| Compound | Symmetry | System | Functional | Theoretical band gap Eg [eV] |
|---|---|---|---|---|
| Cs₂CuMnCl₆ | No. 139 | (100)-oriented surface, 7.2 Å slab | HISS | 0.69 |
| Ti₆Ni₇ | No. 166 | - | r2SCAN+rVV10 | 0.00 |
| Ti4In3 | - | (0001) film, about 12 Å thick ({0001} on the underlying hexagonal axes) | HISS | 0.00 |
| MgYAuAg | - | (110) thin film, approximately 7 Å thick, with Hg on the outermost Ag sites | DFT-HSE06 | 0.00 |
| Hf₂Zr₄FeSn₂ | No. 38 | - | DFT-r2SCAN | 0.00 |
| Y₂Pt₃Cu | No. 194 | (101̄0)-oriented surface, 9.4 Å slab | DFT-PBEsol | 0.00 |
| Pb₂CdSSe₂ | No. 107 | - | DFT-r2SCAN | 0.21 |
| HfZrCoNi | No. 38 | (110)-oriented surface, 6.3 Å slab | DFT-HSE06 | 0.00 |
| SrI2 | Pbca | (010) surface, 15.2 Å film | HISS | 4.97 |
| NdTe3 | Cmcm | - | HISS | 0.00 |
| LaPdSb₂ | - | (100) thin film, thickness t ≈ 9 Å | DFT-PBEsol | 0.00 |
| KBiTe₂ | No. 166 | (112̄0)-oriented surface, 9.0 Å slab | HSE12 | 2.24 |
| La₂AuP₂O | No. 12 | (110)-oriented surface, 11.9 Å slab | DFT-PBEsol | 0.39 |
| PdAu4Ag4 | I4/mmm | - | DFT-r2SCAN | 0.00 |
| Zn₂AgF₅ | No. 63 | - | rMGGAC | 2.02 |
| BeCu₂Br₄ | No. 121 | (100)-oriented surface, 11.2 Å slab | DFT-HSE06 | 3.92 |